Computed values

formula  symmetry  system  method  result
MgCo6P4  P-6m2  (10-10) surface, ending in Co over 2 P  r²SCAN  work function Φ 4.8 eV
zinc-blende InAs  No. 216  Re<sub>In</sub> defect  r²SCAN+rVV10 with HSE06 band edges  number of unpaired electrons in the +2 charge state 2; number of unpaired electrons in the +1 charge state 1; number of unpaired electrons in the 0 charge state 0.00